First-principles data

As measured, PbTe (Fm-3m) has a band gap of 0.29 eV (bulk) and a smallest direct gap of 0.32 eV (rocksalt, 300 K, direct). According to QSGW with the vertex, rock-salt PbTe [Fm-3m] has a QP energy gap at the vertex-corrected QSGW level of 1.11 eV and a vertex-corrected QSGW direct band gap of 1.11 eV.